diamond(100)-(2×1), with one H on each dimer atom, after replacing 11.9 H per nm² by Cl, 1.01 nm² cell / r²SCAN+rVV10 / q_C from Bader analysis before modification, averaged over surface C that will bond to 1 added Cl: 0.01 e / Q_Bader (mean, after modification) of surface C bonded to 1 added Cl: 0.13 e / mean interatomic distance, prior to modification, along the C–C back bonds that stay intact, for surface C binding 1 added Cl: 1.566 Å / mean interatomic distance along intact C–C back bonds in the modified surface, for surface C binding 1 added Cl: 1.574 Å
Rh(100) + 3.5 S/nm² (adsorbed on the bare surface), 1.15 nm² cell / r²SCAN+rVV10 (remark: its electronic state is in doubt) / q_Rh from Bader analysis before modification, averaged over surface Rh that will bond to 1 added S: -0.04 e / Q_Bader (mean, after modification) of surface Rh bonded to 1 added S: 0.06 e / mean interatomic distance, prior to modification, along the Rh–Rh back bonds that stay intact, for surface Rh binding 1 added S: 2.650 Å / mean interatomic distance along intact Rh–Rh back bonds in the modified surface, for surface Rh binding 1 added S: 2.670 Å
GaAs(110) slab, initially bare, with H surface coverage of 13.3 atoms per square nanometre, 1.35 nm² cell / r²SCAN+rVV10 (remark: a rebuilt layer, which a real surface needn't reach) / mean Bader charge on the unmodified surface, lifted As bonded to 3 added H: -0.63 e / post-modification mean Bader charge, lifted surface As bonded to 3 added H: 0.75 e / mean intact As–Ga back-bond length prior to modification for a raised surface As atom that binds 3 added H: 2.417 Å / average post-modification As–Ga bond distance over the unbroken backbonds of lifted surface As coordinated to 3 added H: 2.571 Å
amorphous Si2N2O surface carrying 1.7 NH2, 3.4 OH and 3.4 NH per nm², with 0.8 HF per nm² adsorbed, 1.18 nm² cell / r²SCAN+rVV10 (remark: a rebuilt layer, which a real surface needn't reach; one patch of a glass that a learned potential made; the starting surface has a lower form) / q_N from Bader analysis before modification, averaged over surface N that will bond to 1 added H: -2.37 e / Q_Bader (mean, after modification) of surface N bonded to 1 added H: -2.03 e / average backbond length to Si before the modification for surface N bound to 1 of the added H (intact backbonds only): 1.753 Å / mean bond distance from surface N carrying 1 added H to its back-bonded Si neighbors, intact bonds, after modification: 1.695 Å
TiO2-terminated (001) face of tetragonal SrTiO3, bare to begin with, after each of 0.8 O per nm² is replaced by 2 Cl, 1.21 nm² cell / r²SCAN+rVV10 / q_Ti from Bader analysis before modification, averaged over surface Ti that will bond to 1 added Cl: 2.29 e / Q_Bader (mean, after modification) of surface Ti bonded to 1 added Cl: 2.26 e / average backbond length to O before the modification for surface Ti bound to 1 of the added Cl (intact backbonds only): 1.926 Å / mean bond distance from surface Ti carrying 1 added Cl to its back-bonded O neighbors, intact bonds, after modification: 1.930 Å
H-saturated Si(110) (one H bonded to each top Si atom) after 9.6 H per nm² has been adsorbed, 1.25 nm² cell / r²SCAN+rVV10 (remark: a rebuilt layer, which a real surface needn't reach) / mean Bader charge on the unmodified surface, lifted Si bonded to 2 added H: 0.67 e
HCl/α-MoO3(010) adsorption system (3.1 molecules nm⁻², initially clean surface), 1.29 nm² cell / r²SCAN+rVV10 (remark: a rebuilt layer, which a real surface needn't reach; the slab may be too thin) / q_O from Bader analysis before modification, averaged over surface O that will bond to 1 added H: -1.13 e / Q_Bader (mean, after modification) of surface O bonded to 1 added H: -1.16 e / average backbond length to Mo before the modification for surface O bound to 1 of the added H (intact backbonds only): 1.939 Å / mean bond distance from surface O carrying 1 added H to its back-bonded Mo neighbors, intact bonds, after modification: 1.908 Å
HCl/InP(110) (8.2 molecules nm⁻² adsorbed on the clean surface), 1.47 nm² cell / r²SCAN+rVV10 (remark: a rebuilt layer, which a real surface needn't reach) / mean Bader charge on the unmodified surface, lifted P bonded to 3 added H: -0.82 e / post-modification mean Bader charge, lifted surface P bonded to 3 added H: 1.65 e
CoSi2(111) with Si–Co–Si trilayer termination and 16.4 S atoms nm⁻² adsorbed on the initially clean surface, 1.10 nm² cell / r²SCAN+rVV10 (remark: a rebuilt layer, which a real surface needn't reach) / mean Bader charge on the unmodified surface, lifted Si bonded to 4 added S: 0.41 e / post-modification mean Bader charge, lifted surface Si bonded to 4 added S: 2.70 e
OH-covered bixbyite-type Y2O3(111) with 3.1 nm⁻² bridge-bonded OH, after one-for-one Br-for-OH exchange of 2.1 OH nm⁻², 1.94 nm² cell / r²SCAN+rVV10 / q_Y from Bader analysis before modification, averaged over surface Y that will bond to 1 added Br: 2.23 e / Q_Bader (mean, after modification) of surface Y bonded to 1 added Br: 2.20 e / average backbond length to O before the modification for surface Y bound to 1 of the added Br (intact backbonds only): 2.276 Å / mean bond distance from surface Y carrying 1 added Br to its back-bonded O neighbors, intact bonds, after modification: 2.263 Å
H/ML-MoS2 at 1.4 H per nm², 1.40 nm² cell / r²SCAN+rVV10 / q_S from Bader analysis before modification, averaged over surface S that will bond to 2 added H: -0.66 e / Q_Bader (mean, after modification) of surface S bonded to 2 added H: -0.23 e / average backbond length to Mo before the modification for surface S bound to 2 of the added H (intact backbonds only): 2.403 Å / mean bond distance from surface S carrying 2 added H to its back-bonded Mo neighbors, intact bonds, after modification: 2.515 Å
initially bare Cu2O(111), after replacing 4.8 O per nm² by 2 Cl each, 1.24 nm² cell / r²SCAN+rVV10 (remark: a rebuilt layer, which a real surface needn't reach) / mean Bader charge on the unmodified surface, lifted Cu bonded to 2 added Cl: 0.64 e / post-modification mean Bader charge, lifted surface Cu bonded to 2 added Cl: 0.53 e
N adsorbed on clean Ge(100)-p(2×2) with tilted dimers, 12.5 atoms/nm², 1.28 nm² cell / r²SCAN+rVV10 (remark: a rebuilt layer, which a real surface needn't reach) / q_Ge from Bader analysis before modification, averaged over surface Ge that will bond to 2 added N: -0.01 e / Q_Bader (mean, after modification) of surface Ge bonded to 2 added N: 1.07 e / mean interatomic distance, prior to modification, along the Ge–Ge back bonds that stay intact, for surface Ge binding 2 added N: 2.465 Å / mean interatomic distance along intact Ge–Ge back bonds in the modified surface, for surface Ge binding 2 added N: 2.478 Å
Ir(100) + 6.8 I/nm² (adsorbed on the bare surface), 1.18 nm² cell / r²SCAN+rVV10 / q_Ir from Bader analysis before modification, averaged over surface Ir that will bond to 1 added I: -0.06 e / Q_Bader (mean, after modification) of surface Ir bonded to 1 added I: 0.00 e / mean interatomic distance, prior to modification, along the Ir–Ir back bonds that stay intact, for surface Ir binding 1 added I: 2.673 Å / mean interatomic distance along intact Ir–Ir back bonds in the modified surface, for surface Ir binding 1 added I: 2.684 Å
initially clean anatase TiO2(001) after adsorption of 5.5 HBr/nm², 1.28 nm² cell / r²SCAN+rVV10 (remark: a rebuilt layer, which a real surface needn't reach; the starting surface has a lower form) / mean Bader charge on the unmodified surface, lifted O bonded to 2 added H: -1.10 e / post-modification mean Bader charge, lifted surface O bonded to 2 added H: -1.23 e / mean intact O–Ti back-bond length prior to modification for a raised surface O atom that binds 2 added H: 1.969 Å / average post-modification O–Ti bond distance over the unbroken backbonds of lifted surface O coordinated to 2 added H: 2.078 Å
ZrN(100) slab, initially bare, with I surface coverage of 1.2 atoms per square nanometre, 0.84 nm² cell / r²SCAN+rVV10 / q_Zr from Bader analysis before modification, averaged over surface Zr that will bond to 1 added I: 2.00 e / Q_Bader (mean, after modification) of surface Zr bonded to 1 added I: 2.11 e / average backbond length to N before the modification for surface Zr bound to 1 of the added I (intact backbonds only): 2.267 Å / mean bond distance from surface Zr carrying 1 added I to its back-bonded N neighbors, intact bonds, after modification: 2.299 Å
initially bare (10-10) surface of GaN after replacing 2.0 N per nm² with 3 F each, 0.99 nm² cell / r²SCAN+rVV10 / q_Ga from Bader analysis before modification, averaged over surface Ga that will bond to 1 added F: 1.62 e / Q_Bader (mean, after modification) of surface Ga bonded to 1 added F: 1.77 e / average backbond length to N before the modification for surface Ga bound to 1 of the added F (intact backbonds only): 1.918 Å / mean bond distance from surface Ga carrying 1 added F to its back-bonded N neighbors, intact bonds, after modification: 1.936 Å
surface obtained from bare amorphous Al2O3 by removing 0.9 O per nm² and filling the vacated sites with S, 1.11 nm² cell / r²SCAN+rVV10 (remark: one patch of a glass that a learned potential made) / q_Al from Bader analysis before modification, averaged over surface Al that will bond to 1 added S: 2.57 e / Q_Bader (mean, after modification) of surface Al bonded to 1 added S: 2.51 e / average backbond length to O before the modification for surface Al bound to 1 of the added S (intact backbonds only): 1.822 Å / mean bond distance from surface Al carrying 1 added S to its back-bonded O neighbors, intact bonds, after modification: 1.811 Å
Nb(110) + 19.6 N/nm² (adsorbed on the bare surface), 0.92 nm² cell / r²SCAN+rVV10 / q_Nb from Bader analysis before modification, averaged over surface Nb that will bond to 3 added N: 0.00 e / Q_Bader (mean, after modification) of surface Nb bonded to 3 added N: 1.03 e / mean interatomic distance, prior to modification, along the Nb–Nb back bonds that stay intact, for surface Nb binding 3 added N: 2.832 Å / mean interatomic distance along intact Nb–Nb back bonds in the modified surface, for surface Nb binding 3 added N: 3.025 Å
H-covered 4H-SiC(11-20) (bare starting surface, 1.9 H nm⁻²), 1.07 nm² cell / r²SCAN+rVV10 / q_C from Bader analysis before modification, averaged over surface C that will bond to 1 added H: -2.78 e / Q_Bader (mean, after modification) of surface C bonded to 1 added H: -2.19 e / average backbond length to Si before the modification for surface C bound to 1 of the added H (intact backbonds only): 1.799 Å / mean bond distance from surface C carrying 1 added H to its back-bonded Si neighbors, intact bonds, after modification: 1.876 Å
OH/H2O-terminated AlN(0001) (3:1, one ligand on every top Al) after HF adsorption at 4.0 nm⁻², 1.00 nm² cell / r²SCAN+rVV10 (remark: a rebuilt layer, which a real surface needn't reach; the polar slab has an unscreened field; the starting surface has a lower form) / mean Bader charge on the unmodified surface, lifted Al bonded to 1 added F: 2.52 e / post-modification mean Bader charge, lifted surface Al bonded to 1 added F: 2.60 e
hexagonal La2O3(0001), initially bare, with 1.7 O per nm² each replaced by 2 Br, 1.20 nm² cell / r²SCAN+rVV10 / q_La from Bader analysis before modification, averaged over surface La that will bond to 1 added Br: 2.09 e / Q_Bader (mean, after modification) of surface La bonded to 1 added Br: 2.06 e / average backbond length to O before the modification for surface La bound to 1 of the added Br (intact backbonds only): 2.548 Å / mean bond distance from surface La carrying 1 added Br to its back-bonded O neighbors, intact bonds, after modification: 2.553 Å
0.25 ML O(hcp)-(2×2)/Ru(0001) + 15.9 Cl(ads) per nm², 1.01 nm² cell / r²SCAN+rVV10 (remark: a rebuilt layer, which a real surface needn't reach) / mean Bader charge on the unmodified surface, lifted Ru bonded to 5 added Cl: 0.24 e / post-modification mean Bader charge, lifted surface Ru bonded to 5 added Cl: 1.32 e / mean length of the intact back bonds to O, Ru before the modification (lifted surface Ru bonded to 5 Cl of the added atoms): 2.232 Å / mean length of the intact back bonds to O, Ru after the modification (lifted surface Ru bonded to 5 Cl of the added atoms): 2.218 Å
initially clean m-HfO2(-111) with an adsorbed HBr density of 5.3 × 10¹⁴ cm⁻², 1.31 nm² cell / r²SCAN+rVV10 (remark: a rebuilt layer, which a real surface needn't reach) / q_O from Bader analysis before modification, averaged over surface O that will bond to 2 added H: -1.25 e / Q_Bader (mean, after modification) of surface O bonded to 2 added H: -1.24 e